First-principles data

When C2 Lu1 Ni1 (Amm2) (r²SCAN geometry, a < b < c setting) is calculated with r2SCAN + SOC (remark: the lattice has imaginary phonons at 295 K in one or more functionals), the (ρ₀λ)_a, constant mean free path is 9.92 ×10⁻¹⁶ Ω m², the b-axis ρ₀λ figure of merit in the constant-mean-free-path approximation is 36.9 ×10⁻¹⁶ Ω m², the resistivity–mean free path product for transport along c, constant-λ approximation is 67.9 ×10⁻¹⁶ Ω m² and the ratio λ/⟨σ⟩ of mean free path to direction-averaged conductivity (constant λ) is 21.0 ×10⁻¹⁶ Ω m². We ran PBEsol on Au1 Cu1 Sn1 (I4/mmm) (remark: not checked against measurements) and found that its (ρ₀λ)_a, constant mean free path is 9.24 ×10⁻¹⁶ Ω m², its resistivity–mean free path product for transport along c, constant-λ approximation is 15.9 ×10⁻¹⁶ Ω m² and its direction-averaged ρ₀λ product (constant mean free path approximation) is 10.7 ×10⁻¹⁶ Ω m². We ran HSE06 on Al5 W1 (P6322) (remark: not checked against measurements) and found that its (ρ₀λ)_a, constant mean free path is 23.4 ×10⁻¹⁶ Ω m², its resistivity–mean free path product for transport along c, constant-λ approximation is 30.2 ×10⁻¹⁶ Ω m² and its direction-averaged ρ₀λ product (constant mean free path approximation) is 25.3 ×10⁻¹⁶ Ω m². We ran PBEsol on TaSn2 (Fddd) (r2SCAN structure, axes a < b < c) and found that its (ρ₀λ)_a, constant mean free path is 18.6 ×10⁻¹⁶ Ω m², its b-axis ρ₀λ figure of merit in the constant-mean-free-path approximation is 14.9 ×10⁻¹⁶ Ω m², its resistivity–mean free path product for transport along c, constant-λ approximation is 23.0 ×10⁻¹⁶ Ω m² and its ratio λ/⟨σ⟩ of mean free path to direction-averaged conductivity (constant λ) is 18.3 ×10⁻¹⁶ Ω m².